First-principles data

Calculations on the initial uptake of WCl5 after the inhibitor acetic acid (100 Pa; a full layer wherever it stays) on pristine W(110) compared with an amorphous Si3N4 surface carrying 4.3 NH2 and 4.3 NH groups per nm² (gas-phase precursor at a pressure of 10 Pa) with transition-state theory on rev-vdW-DF2//r²SCAN+rVV10 (no better than guessing on published processes) (remark: this method missed its lab check on sticking probabilities; first steps on ideal surfaces, not a film's selectivity; one patch of a glass that a learned potential made; the limits are for a further step that takes 1 s or no time; the slab has a lower form; this approach missed its lab check on selectivity; uptake on Si3N4 may be too low; uptake on W(110) may be too low) yield a lower limit of log10 of the uptake-rate ratio W(110)/Si3N4 at 250 °C of -28.0, a lower limit of log10 of the uptake-rate ratio W(110)/Si3N4 at 400 °C of -21.8, an upper limit of log10 of the uptake rate on W(110) over that on Si3N4 at 250 °C of -21.9 and an upper limit of log10 of the uptake rate on W(110) over that on Si3N4 at 400 °C of -16.7.